r2SCAN predicts that an O atom (bonded to 2 In, 1 Ga and 1 Zn; 3.47 Å from the defect) at interstitial H (charge +1; as a hydroxyl; nearest metals In at 2.7 Å, In at 2.8 Å, In at 2.9 Å, In at 2.9 Å and In at 3.0 Å) in amorphous indium gallium zinc oxide with an atomic ratio of In:Ga:Zn = 2:3:1 (remark: such values missed their lab check; a learned potential made the glass) has a nuclear quadrupole coupling constant C_Q of ¹⁷O of -1.41 MHz and a quadrupolar asymmetry parameter ηQ of 0.61.
ωB97M-V/SMD//B3LYP-D4 with no outer waters gives [La(C5H7O2)(H2O)7]²⁺(aq) (tricapped trigonal prismatic, singlet, ligand bound by 2 carbonyl O; ligand, in any protonation state: acetylacetonate) a HOMO energy level (E_HOMO) of -8.742 eV, a LUMO energy level (E_LUMO, potentially a diffuse state) of 0.285 eV, a solvation energy ΔE_solv in implicit solvent of -842.2 kJ mol⁻¹ and a dipole moment relative to the centre of mass of 11.24 D.